DFT results

rutile SnO2 (P4_2/mnm, No. 136), uniaxial strain ε = -0.75% along [001] | revPBE | lowest ω_opt(Γ) (< 0 if imaginary) 57.93 cm-1
SrMgSe2 (R-3m, No. 166), biaxially strained by +1.5% in the (0001) plane | PBEsol+D3 | lowest ω_opt(Γ) (< 0 if imaginary) 119.1 cm-1
MgZn3Bi2S (P4/mmm, No. 123) | PBE | lowest ω_opt(Γ) (< 0 if imaginary) -141.9 cm-1
kyawthuite (BiSbO4) (C2/c) | PBEsol | lowest ω_opt(Γ) (< 0 if imaginary) 56.32 cm-1 | ε∞ (isotropic average) 5.579 | polarization-averaged long-wavelength refractive index 2.362
Mg6Cd2CN (P4/mmm) | SevenNet-0 (machine-learned potential) | lowest ω_opt(Γ) (< 0 if imaginary) 64.65 cm-1
ordered Cd0.125Zn0.875S (P3m1, No. 156) | r²SCAN | lowest ω_opt(Γ) (< 0 if imaginary) 28.93 cm-1 | ε∞ (isotropic average) 5.456 | polarization-averaged long-wavelength refractive index 2.336 | extraordinary minus ordinary refractive index 0.023
Al3P2As (P3m1, No. 156), uniaxial strain ε = -0.75% along [0001] | LDA | lowest ω_opt(Γ) (< 0 if imaginary) 77.43 cm-1
NiCu2 (I4/mmm, No. 139), biaxially strained by +0.8% in the (001) plane | PET-MAD-S 1.6 (machine-learned potential) | lowest ω_opt(Γ) (< 0 if imaginary) 160.8 cm-1
ordered Ge0.125Si0.875 (Pm, No. 6), uniaxial strain ε = -1.2% along [001] | r²SCAN | lowest ω_opt(Γ) (< 0 if imaginary) 90.59 cm-1
CsPbCl2Br perovskite (P4/mmm, No. 123), uniaxial strain ε = -1% along [100] | PBEsol | lowest ω_opt(Γ) (< 0 if imaginary) -43.07 cm-1
tetradymite-type Sb2SeTe2, uniaxial strain ε = +1.5% along [11-20] | SevenNet-0+D3(BJ) (machine-learned potential) | lowest ω_opt(Γ) (< 0 if imaginary) 43.06 cm-1
ordered AlAs0.5Sb0.5 (R3m, No. 160), biaxially strained by +0.8% in the (10-10) plane | LDA | lowest ω_opt(Γ) (< 0 if imaginary) 61.31 cm-1
B2 PdAl (Pm-3m, No. 221), (110) plane strained biaxially by +1%, remaining dimensions unchanged | MEAM (force field) | lowest ω_opt(Γ) (< 0 if imaginary) 241.1 cm-1
RuRhAl2 (P4/mmm, No. 123) | PET-OMat-S (machine-learned potential) | lowest ω_opt(Γ) (< 0 if imaginary) 148.0 cm-1
Ga5InP2As4 (R3, No. 146) | MACE-MPA-0 (machine-learned potential) | lowest ω_opt(Γ) (< 0 if imaginary) 63.17 cm-1
PbCdSSe (Pmm2) | PET-OMAD-S (machine-learned potential) | lowest ω_opt(Γ) (< 0 if imaginary) 41.40 cm-1
B2AlP2As (P3m1, No. 156), uniaxial strain ε = +1.2% along [0001] | PBE | lowest ω_opt(Γ) (< 0 if imaginary) 104.4 cm-1
Ga2TeSe (R3m), -0.75% biaxial strain in the (0001) plane | MACE-MPA-0+D3(BJ) (machine-learned potential) | lowest ω_opt(Γ) (< 0 if imaginary) 51.52 cm-1
AgInTe2 (P-4m2) | PBE | lowest ω_opt(Γ) (< 0 if imaginary) 32.63 cm-1
BaSnO2 (P4mm, No. 99) | rVV10 | lowest ω_opt(Γ) (< 0 if imaginary) 125.8 cm-1
ordered Sn0.375Si0.625 (P-43m, No. 215), uniaxial strain ε = -2.4% along [111] | PBEsol | lowest ω_opt(Γ) (< 0 if imaginary) 61.78 cm-1
ordered Hf0.5Zr0.5Se2 (I-4m2, No. 119), under an applied pressure of 4.5 GPa | PBE | lowest ω_opt(Γ) (< 0 if imaginary) 47.89 cm-1
MgSc2C2 (P-6m2, No. 187), biaxially strained by -1% in the (0001) plane | MACE-MPA-0 (machine-learned potential) | lowest ω_opt(Γ) (< 0 if imaginary) 50.07 cm-1
Pb2ScTaO6 (P4/mmm) | PBEsol | lowest ω_opt(Γ) (< 0 if imaginary) -133.1 cm-1
CaH2O2, sheet, -3% biaxial strain in its plane | r²SCAN | lowest ω_opt(Γ) (< 0 if imaginary) 249.3 cm-1
TiNbAlC (P-6m2, No. 187) | PET-MAD-S 1.6 (machine-learned potential) | lowest ω_opt(Γ) (< 0 if imaginary) 93.71 cm-1
CdCoO2 (P-4m2, No. 115) | PET-OMat-S (machine-learned potential) (remark: not the ground state) | lowest ω_opt(Γ) (< 0 if imaginary) 97.56 cm-1
ordered GaSb0.5As0.5 (P3m1, No. 156) | PET-OMat-S (machine-learned potential) | lowest ω_opt(Γ) (< 0 if imaginary) 44.91 cm-1
SnOS (P3m1, No. 156) | vdW-DF | lowest ω_opt(Γ) (< 0 if imaginary) 214.7 cm-1
CaZrO3 (P3m1), +1% biaxial strain in the (0001) plane | SevenNet-l3i5+D3(BJ) (machine-learned potential) | lowest ω_opt(Γ) (< 0 if imaginary) 159.7 cm-1
MgCd2ZnS4 (P3m1), on the lattice of MgCd2ZnSe4 | PBEsol | lowest ω_opt(Γ) (< 0 if imaginary) 42.48 cm-1
Cd2PI (R3m, No. 160), biaxially strained by -0.75% in the (0001) plane | PBE+D3(BJ) | lowest ω_opt(Γ) (< 0 if imaginary) 38.21 cm-1